Crystal, Case, Theory, Remark, Transition level above valence band of 4H-SiC (0/-1) [eV]
"C dangling bond (backed by three Si, a C adatom over a second-layer C) near the interface of nitrided SiO2 on the polar faces of 4H-SiC", "0.4 Å into the amorphous SiO2 from interface 1, the Si face, (0001), of 4H-SiC against nitrided SiO2", r2SCAN, one site in one model; one charge is only metastable; the same calculation in HSE06 missed its lab check, 2.77